First-principles data

HSE06-D3(BJ)//r2SCAN+rVV10 run on a-SiO2 surface with OH coverage of 4.1 nm⁻², etch step (*O)2SiF2 + Cl2(g) → (*O)SiClF2 + *OCl (Cl2 breaking the Si-O back bond; once the site has reacted with 1 HF), reacting Si: initial d(Si-F) = 1.57, 1.58 Å, d(Si-O) = 1.60, 1.61 Å, 1.60 Å bond broken, 1.45 nm² supercell (remark: not checked against measurements; one patch of a glass that a learned potential made; one site of one small amorphous model; the surface is metastable, as it has a lower form) finished: energy of adsorption before reaction (negative = favourable) = -0.48 eV, ΔE_rxn from isolated reactants to product = 1.13 eV, energy of reaction from isolated reactants to product at the most favorable site sampled = 0.97 eV
r2SCAN run on GaAlAs2 in the P-4m2 structure with 3.12% substitution of Al by Zn (3.4×10²⁰ cm⁻³), neutral dopants arranged periodically in an ordered alloy, fixed undoped r2SCAN cell, without spin-orbit interaction (remark: not checked against measurements) finished: number of free holes per dopant atom = 1
r2SCAN on HSE06 geometries run on wurtzite gallium nitride (space group P63mc), oxygen dopant on a nitrogen site adjacent to a nitrogen vacancy, charge +1, spin 1/2, about Cs symmetry, nucleus: N with 4 Ga at 1.94 to 1.97 Å, 1.96 Å from the atom with the most spin, mean of 2 alike finished: quadrupolar coupling constant C_Q for nitrogen-14 = 0.70 MHz, net spin within the atom's Voronoi cell = 0.023 electrons
HSE06 run on bixbyite indium oxide, magnesium dopant on an indium site adjacent to an indium vacancy, In sites: CN = 6 to O, d_avg = 2.18 Å, and CN = 6 to O, d_avg = 2.19 Å, M = 0 μB (q = -2), 1 μB (q = -3), metastable at q = -2 (remark: one charge is never the lowest (negative U); a lower electronic state was found; the pair isn't bound at some charges; one vibration describes it poorly; the host also self-traps holes; such barriers missed their lab check, and real ones can be far lower) finished: classical hole-capture energy barrier from the crossing of the configuration-coordinate curves, initial charge -3 = 0.06 eV
r2SCAN+rVV10 run on bilayer of GaSe-type GaInTe2 (Te-Ga-In-Te from the bottom) on GaSe-type GaInTe2 (Te-In-Ga-Te from the bottom) midway between AbbA BaaB and AbbA CbbC stacking, stacking written from the bottom layer up, anion sites capitalized (remark: not checked against measurements) finished: E − E(AbbA BaaB) = 19.44 meV per unit cell, d_int (distance between the layers' facing atomic planes) = 3.635 Å
RPBE on r2SCAN geometries run on ZrC (zirconium carbide) (space group Fm-3m), interstitial nickel atom (remark: not checked against measurements) finished: heat of solution of Ni from bulk nickel = 4.34 eV
PBEsol run on H-terminated Si(100)-(2×1) (one H per dimer atom), band of the bend of CH bonded to two C (mixed with the C-C stretch of CH bonded to two C; the highest in wavenumber of 7 such; one mode per cell) at the reacting site after the step Si-H* + CoCp2 → Si-C5H5* + CoH(C5H5), computational cell 1.2 nm² in area (remark: not checked against measurements; the product may have lower forms) finished: infrared intensity per cell for polarization perpendicular to the surface = 0.1 km/mol
HSE06 on r2SCAN geometries run on interstitial Ni atom in densified a-SiO2, net charge +1, Fermi energy at midgap, cell average over ground-state sites (remark: not checked against measurements; the glass is a bond-switching model) finished: insertion energy relative to an isolated Ni atom = -2.04 eV
HSE06 run on ordered Hf0.5Zr0.5O2 (space group Pc), tungsten dopant on a hafnium site, polar orthorhombic phase, Hf and Zr in alternate (001) planes, charge -1, spin 3/2, about C1 symmetry, nucleus: W with 6 O at 2.06 to 2.21 Å, part of the defect and with the most spin (remark: transition-metal guests' couplings missed their lab check; much of the isotropic part may be the PAW potential's error; the PAW potential made test molecules' isotropic parts too large; the orbital term is left out, and may be large; the isotropic part lacks core polarization; in a test radical the isotropic part was over 25% off the all-electron value) finished: smallest-magnitude principal value of A(¹⁸³W) = -143 MHz, principal ¹⁸³W hyperfine coupling constant (second largest in magnitude) = -147 MHz, ¹⁸³W hyperfine coupling A_zz (principal component with the largest absolute value) = -153 MHz
harmonic transition-state theory on RPBE//rev-vdW-DF2 run on the reaction Ru(CH2CHCHCH2)(PhEt)* → Ru(cyclo[C(CHCH3)CHCHCHCHCH])(CH2CHCHCH2)* + H* on Ru(0001), PhEt: ethylbenzene (remark: an adsorbate's ring lies on the surface, and has nearly left its metal; the barrier may be far too high, as the path may not begin at the reactant's lowest pose) finished: log10 of the reverse rate constant in s⁻¹ at 300 °C, per site at unit coverages = 2.2
rev-vdW-DF2 run on reaction TaF5* → TaF4* + F* on Al-terminated Al3Ta(110) precovered with 3.6 CH3CH(CH2)CH3 per nm², slab area 1.4 × 10⁻¹⁴ cm² per cell (remark: this method missed its lab check on clean surfaces' barriers; the layer rearranges into a higher form than its reference, and a lower one may exist; an adsorbed state may be short-lived) finished: E_a from the adsorbed reactant = 0.09 eV
rev-vdW-DF2 run on the reaction HfBr4(g) + 3 SiH3N(CH3)2(g) → HfSi(s) + 3 HN(CH3)2(g) + 2 SiBr2(g) + 3 H2(g) (remark: this method missed its lab check, putting depositions too far uphill) finished: E_elec(products) − E_elec(reactants) = 4.06 eV, ΔG_rxn (200 °C, each gas at 1 bar) = 1.67 eV, ΔG_rxn (300 °C, each gas at 1 bar) = 1.18 eV, ΔG_rxn (400 °C, each gas at 1 bar) = 0.69 eV